{"compound": "nickel phosphide Ni3P2", "space_group": "P-4m2", "system": "+3% uniaxial strain along [100], other dimensions held", "method": "PBEsol", "density of states within about 0.2 eV of the Fermi level [states/eV per atom]": 0.754, "energy relative to the unstrained cell [meV/atom]": 7.038, "uniaxial stress, positive in tension [GPa]": 6.005}
{"compound": "Ag2Cu2AlInGa2Se4Te4", "space_group": "C2", "method": "PBEsol+D3", "calculated band gap [eV]": 0.3}